DFT results

| compound | space group | case | theory | result | expt. |
|---|---|---|---|---|---|
| Y6Mg5Ga | Cmmm | - | r²SCAN | average Bader volume per Y atom 22.4 Å³; average Bader volume per Mg atom 29.4 Å³; average Bader volume per Ga atom 38.8 Å³ | - |
| tetragonal Zr₈Cu | #139 | - | r²SCAN | enthalpy of formation 0.08 eV atom⁻¹ | - |
| monoclinic Rb₂Tl₃GaBr₆ | #12 | - | r2SCAN+rVV10 | V/N 36.3 Å^3/atom | - |
| K2AuBr7 | I4/mmm | - | r2SCAN+SOC | spin-orbit-induced spin splitting in the valence band 0.00 meV; spin-splitting coefficient αVB 0.00 eV Å; energy separation of the spin-split conduction bands 0.00 meV; k-linear conduction-band spin-splitting coefficient 0.00 eV Å | - |
| Ca2LaRh | Pnma | - | r²SCAN | real part of the dielectric function at 633 nm -4.1; ε″(633 nm) 14 | - |
| tetragonal Zr₈ZnC₄ | #87 | - | r²SCAN | C16 28.7 GPa | - |
| szomolnokite (FeSO₄·H₂O) | #15 | - | r2SCAN+U | C44 24.3 GPa; C55 32.9 GPa; C66 27.9 GPa; C15 -24.9 GPa; C25 -5.0 GPa; C35 -3.0 GPa | - |
| Sc2ZnGa2 | C2/m | - | r²SCAN | C11 158 GPa; C12 59.5 GPa; C13 45.3 GPa; C22 160 GPa; C23 56.9 GPa; C33 160 GPa | - |
| orthorhombic Pb₃Ho₂Sn₃S₁₂ | #26 | - | r²SCAN | ratio of bulk modulus to shear modulus 1.73; speed of longitudinal sound waves 4.03 km/s; transverse acoustic velocity 2.30 km/s; average sound speed v_avg 2.56 km/s; Debye temp. 268 K; lower limit of lattice thermal conductivity 0.59 W/(m K) | - |
| hexagonal Zr₃IrPt₂Al₃ | #189 | 193Ir nuclear gamma resonance (NGR) spectrum | r²SCAN | isomer shift (IS) at the Ir site relative to Ir metal 1.50 mm/s | - |
| orthorhombic NiRh₂ | #71 | - | r²SCAN | enthalpy of formation 0.04 eV atom⁻¹ | - |
| tetragonal La₂SbN | #129 | - | r2SCAN+rVV10 | total DOS at the Fermi energy calculated with SOC 0.06 per eV per atom | - |
| orthorhombic Hf₃Ir₂Si₃ | #63 | - | r²SCAN | ρλ figure of merit along the worst transport axis 19.1 ×10⁻¹⁶ Ω m² | - |
| Ra2La4CuPtO10 | Cmmm | - | r²SCAN | hole effective density of states (Nv) at 300 K 3.6e+20 cm^-3; E(VB) − E(VB−1) in the spin channel of the valence-band maximum 0.01 eV; separation of the valence-band edges of the two spin channels 0.06 eV | - |
| monoclinic Y₃RuAg | #12 | - | r²SCAN | mean Bader effective charge QB of Y 1.36 e; mean Bader effective charge QB of Ru -2.46 e; mean Bader effective charge QB of Ag -1.62 e | - |
| orthorhombic SrY₂Se₄ | #63 | - | r2SCAN+rVV10 | ΔE_hull 13 meV per atom; E_coh 5.33 eV atom⁻¹; density 4.99 g cm⁻³ | SrY2Se4 (CaFe2O4 type, Pnma): density 5 g/cm³ (X-ray density) |
| monoclinic CdNbO₃F | #11 | - | r²SCAN | electron effective mass along the b axis 1.5 m_0; electron effective mass along a direction 8° from [100] 2.1 m_0; me* at 8° from the ab-plane normal 9.3 m_0 | - |
| tetragonal Y₅InSi₂ | #140 | - | r²SCAN | mean Bader effective charge QB of Y 1.41 e; mean Bader effective charge QB of In -2.57 e; mean Bader effective charge QB of Si -2.20 e | - |
| trigonal Ba₃PuTi₂O₉ | #164 | - | HSE | theoretical bandgap energy 3.21 eV | - |
| SrMgCu2Ga2 | P-3m1 | - | r²SCAN | number of electrons in occupied 3d states per Cu atom 9.7; EF-referenced center of mass of the occupied Cu 3d partial DOS -3.34 eV; number of electrons in occupied 4s states per Ga atom 1.5; EF-referenced center of mass of the occupied Ga 4s partial DOS -6.34 eV; number of electrons in occupied 4p states per Ga atom 3.1; EF-referenced center of mass of the occupied Ga 4p partial DOS -2.40 eV | - |
| monoclinic TlGdP₂Se₆ | #4 | - | r2SCAN+rVV10 | average Bader volume per Tl atom 29.5 Å³; average Bader volume per Gd atom 17.8 Å³; average Bader volume per P atom 14.7 Å³; average Bader volume per Se atom 30.7 Å³ | - |
| tetragonal NbMnPt₆ | #123 | - | r²SCAN | minimum niobium–platinum bond distance d_min 2.77 Å; shortest Pt–Pt distance 2.77 Å; minimum manganese–platinum bond distance d_min 2.80 Å | - |
| orthorhombic Ba₂AgGaSe₅ | #36 | - | r2SCAN+rVV10 | electron effective mass 0.52 m_0 | - |
| rhombohedral Cs₂KNp₃S₈ | #160 | - | r2SCAN+rVV10 | net magnetic moment μ 0.57 Bohr magnetons per atom | - |
| TiO | Cm | - | r2SCAN+U | net magnetic moment μ 0.21 Bohr magnetons per atom | - |
| monoclinic BiMn₃(BO₃)₄ | #5 | - | HSE | theoretical lowest direct bandgap 2.93 eV; theoretical E_gap with SO coupling 2.84 eV | - |
| rhombohedral ordered HgSe₀.₈S₀.₂ | #160 | - | r2SCAN+rVV10 | mean Bader effective charge QB of Hg 0.46 e; mean Bader effective charge QB of Se -0.43 e; mean Bader effective charge QB of S -0.59 e | - |
| orthorhombic K₄Zn₂SnSi | #38 | - | r2SCAN shifted to the HSE06 gap | static index of refraction (electronic only) 3.01; clamped-ion dielectric permittivity ε(∞) 9.05; index of refraction at 589 nm 4.42; optical birefringence (λ → ∞) 0.585; 589 nm birefringence 1.712; absorption threshold for vertical transitions at α = 1 μm⁻¹ 1.07 eV | - |
| hexagonal Y₃Mg₃AuAl₂ | #189 | - | r²SCAN | EFG tensor eigenvalue Vzz for Al -1.27 ×10²¹ V/m²; ηQ(Al) 0.00; size of the Al NMR quadrupolar coupling CQ 4.51 MHz; highest ν_NQR(Al) 1.35 MHz | - |
| CsLiTl2Cl8 | R32 | - | r2SCAN+rVV10 | minimum thallium–chlorine bond distance d_min 2.45 Å; minimum lithium–chlorine bond distance d_min 2.66 Å; minimum cesium–chlorine bond distance d_min 3.71 Å | - |
| tetragonal Cu₄Au₅Zn₄ | #87 | - | r²SCAN | bulk modulus B 135 GPa | - |
| monoclinic MgIrO₄ | #14 | - | HSE | theoretical lowest direct bandgap 0.85 eV | - |